compound, space group, case, functional, remark, result
Nb, Im-3m, -, LAK, not checked against measurements, ballistic conductance per unit area across the (001) plane 1.91 ×10¹⁵ S/m²; ballistic conductance per unit area across the (110) plane 1.84 ×10¹⁵ S/m²; ballistic conductance per unit area across the (111) plane 1.85 ×10¹⁵ S/m²; average Sharvin conductance per unit area over all plane orientations 1.87 ×10¹⁵ S/m²
diamond cubic Si, -, "Re_i center, spin state with total moment 0 μB for defect charge +1 and 1 μB for defect charge 0", r²SCAN, such values missed their lab check, emission linewidth at 0 K for electron capture by the +1 charge state 0.06 eV; free-to-bound emission linewidth at 0 K (hole capture in charge state 0) 0.06 eV
"aqueous conversion of [Hf(C2H3O2)(OH)5]²⁻ (distorted pentagonal bipyramidal, singlet, ligand bound by 2 carboxyl O) to [Hf(C2H3O2)(OH)5(H2O)]²⁻ (pentagonal bipyramidal, singlet, ligand bound by 1 carboxyl O)", -, "balanced by liquid water; ligand, in any protonation state: acetate", r2SCAN-D4/SMD//B3LYP-D4 with no outer waters, not checked against measurements, ΔG°(25 °C) 20.8 kJ mol⁻¹
HfZrO4, "Pc, no. 7", "Al_Hf–V_O, polar orthorhombic phase, Hf and Zr in alternate (001) planes, charge 0, spin 1/2, on the O site with 2 Hf and 2 Zr at a mean 2.19 Å, about C1 symmetry, nucleus: Hf with 7 O at 2.07 to 2.25 Å, 3.77 Å from the atom with the most spin", PBEsol on HSE06 geometries, -, atomic spin population (Voronoi partitioning) 0.005 electrons
H2S adsorbed on the fluorinated α-Al2O3(0001) surface with a bridging F density of 15.3 nm⁻², -, associative (non-dissociative) adsorption at 0.73 nm⁻², ωB97M-V//r2SCAN+rVV10, not checked against measurements, adsorption energy (negative if bound) -0.16 eV
the gas-phase dissociative electron attachment e⁻ + Ge(OH)(dmamp) → Ge(dmamp) + OH⁻, -, dmamp: 1-dimethylamino-2-methyl-2-propoxo, ωB97M-V//ωB97X-D3(BJ), not checked against measurements, minimum energy thermochemically required for the reaction at 0 K 2.76 eV
Σ5 (430)/(100)[001] asymmetric tilt grain boundary in rock-salt TiN, -, -, r²SCAN, not checked against measurements, EGB 2.055 J m⁻²; excess volume per unit interface area 0.83 Å
clean surface of InGaZnO4 in the amorphous phase, -, "surface Zn atom (bonded to 3 O, and to F of the adsorbate; 1.5 Å below the adsorbate-free surface's top heavy atom) beside reacted HF (split into F (on In and Zn) and H (on O)), adsorbed at a surface density of 0.86 × 10¹⁴ per cm²", r2SCAN ΔSCF on r2SCAN+rVV10 geometries, "its lab check passed, but had no case like this; one small patch, and a learned potential made the glass; its calibration, in a metal, may not carry over; other products may be lower", "Zn 2p3/2 BE (vs. E_vac of the adsorbate-free surface, one-point calibration to experiment) 1027.96 eV"
ZrSi2, Cmcm, "randomly placed interstitial O atoms, 2.9 per 100 lattice sites", GGA-PBEsol, -, typical O–O nearest-neighbor distance 4.71 Å; typical distance d(O–Zr) to the closest Zr atom 2.12 Å; typical distance d(O–Si) to the closest Si atom 1.65 Å; typical Zr–Zr nearest-neighbor distance 3.59 Å; typical distance d(Zr–Si) to the closest Si atom 2.69 Å; typical Si–Si nearest-neighbor distance 2.43 Å
heavily doped Ge (Fd-3m) with As substituting for 0.463% of the host atoms (2.0×10²⁰ cm⁻³), -, "neutral dopants in a periodic supercell, undoped r2SCAN lattice parameters, without SOC, CBM taken at L", r²SCAN, not checked against measurements, "root-mean-square matrix element for electron scattering by dopants, multiplied by the cell volume, at wavevector transfer 1.11 Å⁻¹ and 0.03 eV from the band edge 100 eV Å³"
low quartz (SiO2), -, "Sn_Si–H_i, charge +1, C1 symmetry, local vibrational mode: the 2nd highest of 2, a bend or wag of H across its bond to O", r²SCAN, may lie within the host's longitudinal optical band, ν_harm 1244 cm⁻¹
bare Ru(0001), -, "bis(ethylcyclopentadienyl)ruthenium adsorbed on a full inhibitor layer of butanethiol (bound by BuSH → C4H9S* + ½ H2; 5.7 per nm²), less one molecule per cell,, 1.57 nm² cell, gas at 10 Pa", transition-state theory on rev-vdW-DF2//r2SCAN+rVV10, not checked against measurements; with estimated vibrations, "log10 of the equilibrium fractional coverage by the intact molecule at 250 °C, ignoring reactions -9.3"
the gas-phase dissociative ionization e⁻ + GeCl2(NCMe) → GeCl2⁺ + MeCN + 2 e⁻, -, NCMe: acetonitrile, CCSD(T)//ωB97X-D3(BJ), not checked against measurements, minimum energy thermochemically required for the reaction at 0 K 10.61 eV
near-interface Si dangling bond with two C and one N back-bonds at nitrided SiO2 on 4H-SiC(11-20), -, "0.6 Å into the 4H-SiC from interface 2, total charge 0, reaction: Si-H → H in one of that atom's back bonds", HSE, one path at one site in one model; this method missed its lab check, activation energy of the forward reaction 3.17 eV; reverse energy barrier 0.47 eV; reaction energy 2.70 eV
"hydrogenated amorphous silicon carbonitride (a-SiCN:H, 21 at.% H, Si46N32C26H28 cell)", -, "reaction Si-C + H2O → Si-OH + H-C of one molecule with one Si-C bond, min. found across such bonds", PBE0-D3(BJ) on r2SCAN+rVV10 geometries, the same calculation in r2SCAN+rVV10 missed its lab check on reaction energies; the glass is a bond-switching model; this glass's gap and easiest reactions may be those of defects, E(product) − E(empty glass) − E(free molecule) -1.75 eV
aqueous [Ir(NH3)6]4+ complex, -, "octahedral, S = 1/2", ωB97M-V/SMD//B3LYP-D4 with 12 explicit outer waters, -, Σq_IAO(outer H2O) 0.71 e